First-principles data

We ran MACE-MPA-0 (machine-learned potential) on TaSiC2 (P3m1) (remark: without LO-TO splitting) and found that its highest optical phonon frequency at Γ is 593 cm⁻¹.
We ran GGA-PBE on a two-dimensional structure of GeSSe (uniaxially strained in-plane by +1.2%, normal to a shortest lattice vector) (remark: without LO-TO splitting) and found that its highest optical phonon frequency at Γ is 353 cm⁻¹.
We ran GGA-PBEsol on the Pt-Ni-Al compound Pt3NiAl4 (R3) (+0.5% equibiaxial strain in (0001)) (remark: without LO-TO splitting) and found that its highest optical phonon frequency at Γ is 367 cm⁻¹.
We ran SevenNet-0 (machine-learned potential) on the lutetium indium telluride LuInTe2 (I4/mcm) (remark: without LO-TO splitting) and found that its highest optical phonon frequency at Γ is 150 cm⁻¹.
We ran MACE-MPA-0 (machine-learned potential) on MgZnHf2O6 (R3) (remark: without LO-TO splitting) and found that its highest optical phonon frequency at Γ is 625 cm⁻¹.
When wurtzite AlP (P63mc) (+2% biaxial strain in the (0001) plane) is calculated with GFN1-xTB (tight binding) (remark: without LO-TO splitting), the highest optical phonon frequency at Γ is 353 cm⁻¹.
We ran MACE-MPA-0 (machine-learned potential) on the strontium iron titanium oxide SrFe2TiO6 (R3) (remark: without LO-TO splitting) and found that its highest optical phonon frequency at Γ is 630 cm⁻¹.
We ran PET-OMat-S (machine-learned potential) on Ta3SbO10 (Pmm2) (remark: without LO-TO splitting) and found that its highest optical phonon frequency at Γ is 852 cm⁻¹.